Simulation summary

crystal & space group & system & theory & remark & result \\
\hline
Al/Ni-terminated NiAl(110) with adsorbed AlH$_{2}$I & - & - & detailed balance with unit sticking on optB88-vdW//rev-vdW-DF2 & the same calculation in rev-vdW-DF2 missed its lab check on binding energies & lg(k$_{des}$/s⁻¹) at T = 200 °C -3.2; lg(k$_{des}$/s⁻¹) at T = 300 °C 0.4; lg(k$_{des}$/s⁻¹) at T = 400 °C 2.8 \\
clean Ru(0001) & - & reaction RuCp2 → C10H9Ru* + H* (by C-H scission; RuCp2 = bis(cyclopentadienyl)ruthenium) at a full inhibitor layer of acetic acid (bound by AcOH → C2H3O2* + ½ H2; 7.6 per nm²), less one molecule per cell,, supercell area of 1.57 nm² & r2SCAN+rVV10 & not checked against measurements & apparent barrier (transition state vs. separated reactants) 2.23 eV; activation barrier relative to the adsorbed state 2.74 eV; transition-state destabilization by the inhibitor (positive if raised), inhibited minus uninhibited surface at their respective best sites 4.31 eV; adsorbed-product state energy with respect to the isolated reactants 2.03 eV \\
hexagonal wurtzite Al$_{0.67}$Sc$_{0.33}$N(0001) slab between the Ti-terminated (111) surfaces of two TiN electrodes shorted together & - & 8 cation planes thick, ordered alloy with zigzag chains of the rarer cation, rock-salt TiN strained to fit the film, abrupt single-domain model, with 1/3 N removed for each outermost cation at its top interface, polarized away from the top interface, at the interface that the polarization points away from & r2SCAN+rVV10 & not checked against measurements; the electrode is strained by up to 5.6% & areal number density of film Sc to electrode Ti contacts 14.5 per nm²; shortest distance from a film scandium atom to an electrode titanium atom 2.64 Å; average Sc(film)–Ti(electrode) bond length 3.11 Å \\
Ga-doped tetragonal (P42/nmc) ZrO$_{2}$ with Ga on 12.5% of cation sites and compensating vacancies on 3.12% of O sites & - & lattice-matched to the polar phase's (001) plane under 0% biaxial strain, own minimum-energy orientation, cation disorder from a single Zr$_{28}$Ga$_{4}$O$_{62}$ SQS & DFT (PBEsol) & not checked against measurements; the tetragonal cell is distorted, and is tetragonal only on average & shortest cell edge in the pseudocubic setting 5.036 Å; second-longest pseudocubic lattice parameter 5.068 Å; longest pseudocubic lattice constant 5.249 Å \\
gaseous SiEtF & - & name: ethylfluorosilicon & ωB97M-V//ωB97X-D3(BJ) & - & electron affinity (adiabatic) 0.34 eV \\
clean monoclinic HfO$_{2}$($\bar{1}$11) slab & - & surface Hf atom (bonded to 6 O, and to O of the adsorbate; 1.1 Å below the adsorbate-free surface's top heavy atom) beside the adsorbed product of the step MoO2Cl2 → MoO2Cl* + Cl*, surface coverage 0.76 nm⁻² & r2SCAN+rVV10 & the product may have lower forms & min. Hf-O bond distance 2.03 Å; longest Hf-O bond distance 2.22 Å; Hf–O(ads) bond length 2.29 Å \\
BaGe$_{3}$Pt & I4mm & r2SCAN-optimized geometry & r2SCAN with spin–orbit coupling + Boltzmann transport with a constant relaxation time & the same calculation in r2SCAN missed its lab check on Hall coefficients for a constant mean free path; a component's sign depends on the scattering that is assumed & normal Hall coefficient at 295 K (low field along a, negative for n-type conduction) 2.78 ×10⁻¹⁰ m³/C; initial slope dρ_H/dB of the ordinary Hall resistivity at 295 K for B ∥ c (negative if electron-like) 4.85 ×10⁻¹⁰ m³/C; orientation-averaged normal Hall coefficient at 295 K (low field, negative for n-type conduction) 3.47 ×10⁻¹⁰ m³/C \\
gaseous RhCl(PF3)2 & - & name: chlorobis(trifluorophosphine)rhodium & ωB97X-D3(BJ) & - & Hirshfeld charge q(Rh) 0.13 e; Hirshfeld charge q(Cl) -0.31 e; least positive Hirshfeld charge on one trifluorophosphine ligand 0.04 e; most positive Hirshfeld charge on one trifluorophosphine ligand 0.13 e \\